With GGA-PBEsol, we obtain for Si substituting for Pb in tetragonal PbTiO3 in P4mm (1 in 8) a substitution energy E_sub of 0.35 eV.